First-principles data

orthorhombic tantalum(V) oxide (space group No. 59), +1.5% axial strain in the [010] direction | r2SCAN meta-GGA | frequency of the lowest Γ-point optical mode (negative values denote imaginary frequencies) 26.72 cm⁻¹ | κl,avg (300 K) 11.70 W m⁻¹ K⁻¹ | directionally averaged lattice thermal conductivity at 300 K without isotope scattering 11.70 W m⁻¹ K⁻¹ [measured: Ta2O5 (phase not stated): thermal conductivity = 0.2 W/(m K) (thin film coating, photothermal displacement)]
fergusonite yttrium orthoniobate | GGA-PBEsol | frequency of the lowest Γ-point optical mode (negative values denote imaginary frequencies) 134.9 cm⁻¹ | κl,avg (300 K) 5.229 W m⁻¹ K⁻¹ | directionally averaged lattice thermal conductivity at 300 K without isotope scattering 5.230 W m⁻¹ K⁻¹
W3Ta8Mo (space group Immm), at 16 GPa | GGA-PBEsol | frequency of the lowest Γ-point optical mode (negative values denote imaginary frequencies) 112.8 cm⁻¹
monoclinic Ru2Ni (space group No. 15) | PET-OMat-S (machine-learned potential) | frequency of the lowest Γ-point optical mode (negative values denote imaginary frequencies) 134.2 cm⁻¹
orthorhombic Ta2VN3 (space group No. 38) | SevenNet-0 (machine-learned potential) | frequency of the lowest Γ-point optical mode (negative values denote imaginary frequencies) 82.91 cm⁻¹
trigonal SrMoF6 (space group No. 149), -0.8% biaxial strain parallel to (11-20) | HSE06 hybrid DFT | frequency of the lowest Γ-point optical mode (negative values denote imaginary frequencies) 59.41 cm⁻¹
tetragonal Mg3SnTe4 (space group No. 121) | GGA-PBEsol | frequency of the lowest Γ-point optical mode (negative values denote imaginary frequencies) 32.50 cm⁻¹
orthorhombic V4WRu (space group No. 65) | PET-MAD-S 1.6 (machine-learned potential) | frequency of the lowest Γ-point optical mode (negative values denote imaginary frequencies) 151.9 cm⁻¹
tetragonal Na2HgSiS4 (space group No. 121), -3% axial strain in the [110] direction | HSE06 hybrid DFT | frequency of the lowest Γ-point optical mode (negative values denote imaginary frequencies) 44.74 cm⁻¹
orthorhombic ordered Ge0.3Si0.7 (space group No. 44), +0.5% axial strain in the [010] direction | r2SCAN meta-GGA | frequency of the lowest Γ-point optical mode (negative values denote imaginary frequencies) 84.90 cm⁻¹
monoclinic strontium metatantalate (space group No. 12), [100]–[010] shear strain: +2.4% | GGA-PBEsol | frequency of the lowest Γ-point optical mode (negative values denote imaginary frequencies) 102.1 cm⁻¹ | ε∞ (isotropic average) 3.895 | mean long-wavelength refractive index 1.974
Sc3ZrCu2 (space group P4/mmm), +2.4% biaxial strain in the (001) plane, other dimensions held | GGA-PBEsol | frequency of the lowest Γ-point optical mode (negative values denote imaginary frequencies) 88.97 cm⁻¹